Simulation summary

[r2SCAN + T-matrix and Boltzmann transport] wurtzite zinc(II) oxide, Mgᵢ, charge state +2, free-carrier scattering neglected, defect concentration 1 × 10²⁰ cm⁻³ (remark: this method missed its lab check on dopants that give free carriers; the defect's scattering is probably a little low; rough, as an atom is too loosely held to be harmonic): mean inverse phonon lifetime at 1.5 THz from defect-induced force-constant changes alone = 5.3 ns⁻¹, mean inverse phonon lifetime at 2 THz from defect-induced force-constant changes alone = 19 ns⁻¹, mean inverse phonon lifetime at 3 THz from defect-induced force-constant changes alone = 93 ns⁻¹, mean inverse phonon lifetime at 4 THz from defect-induced force-constant changes alone = 100 ns⁻¹
[r2SCAN + T-matrix and Boltzmann transport] cubic boron monoarsenide, S_As, charge-neutral paramagnetic centers with 1 unpaired electron, N_def = 1×10^20 cm^-3 (remark: this method missed its lab check; leaves out scattering by the defect's spin or reorientation): mean inverse phonon lifetime at 1.5 THz from defect-induced force-constant changes alone = 0.31 ns⁻¹, mean inverse phonon lifetime at 2 THz from defect-induced force-constant changes alone = 1.1 ns⁻¹, mean inverse phonon lifetime at 3 THz from defect-induced force-constant changes alone = 8.7 ns⁻¹, mean inverse phonon lifetime at 4 THz from defect-induced force-constant changes alone = 49 ns⁻¹, mean inverse phonon lifetime at 6 THz from defect-induced force-constant changes alone = 35 ns⁻¹, mean inverse phonon lifetime at 8 THz from defect-induced force-constant changes alone = 39 ns⁻¹